Calculated properties

Compound; Symmetry; Case; Method; Remark; E_surf [J/m²]
BaCuInS3; Cmcm; (011) surface; r2SCAN+rVV10; -; 0.62
MoLi3O4; I-42m; (001) surface plane; r2SCAN+U; -; 0.47
Sn9Ga6Ba2Sb2; F-43m; (311) surface plane; r2SCAN+rVV10; may be polar; 0.69
NbHf5C5; C2/m; (101) surface plane; r2SCAN meta-GGA; -; 1.84
V7TaAlGd7O32; Fmm2; (120) surface plane; r2SCAN meta-GGA; -; 0.87
MoWTeSe3; Pmn2_1; (031) surface plane; r2SCAN meta-GGA; may be polar; 0.68
Ca3SbN; Cmcm; (131) surface; r2SCAN meta-GGA; -; 0.57
Sn5In2Zn5N12; Pc; (100) surface plane; r2SCAN+rVV10; -; 1.76
CuMnS2; C2/m; (001) surface; r2SCAN meta-GGA; -; 0.55
W2TaTi; Fm-3m; (100) surface plane; r2SCAN meta-GGA; -; 2.96
HfRh; Pm-3m; (210) surface; r2SCAN meta-GGA; -; 1.90
Heusler SnFeRu2; -; (210) surface plane; r2SCAN meta-GGA; -; 2.31
PtRuLaSi2; P4/nmm; (001) surface plane; r2SCAN meta-GGA; -; 1.48
lead selenate (PbSeO4); I4_1/a; (001) surface plane; r2SCAN meta-GGA; -; 0.34
Sn2KRbO3; R-3m; (0001) surface plane; r2SCAN meta-GGA; may be polar; 0.49
ZnTaReON3; P-4m2; (110) surface; r2SCAN meta-GGA; -; 1.50
W3TeSe5; Cm; (010) surface plane; r2SCAN+rVV10; -; 1.30
CuCaP; P6_3/mmc; (0001) surface plane; r2SCAN meta-GGA; -; 1.23
Ta4CN3; P-6m2; (20-21) surface plane; r2SCAN meta-GGA; -; 3.01
Ac2Th2O7; Fd-3m; (331) surface; r2SCAN+rVV10; -; 1.16
W2TeSe3; P-6m2; (10-16) surface; r2SCAN+rVV10; may be polar; 1.06
CoIr14Ga15Al; R3m; (01-12) surface; r2SCAN meta-GGA; -; 1.71
CdCu2Rh2Mg3Sb4; P-4m2; (113) surface plane; r2SCAN+rVV10; -; 1.19
Cu3Ac; R-3m; (10-17) surface plane; r2SCAN+rVV10; -; 1.26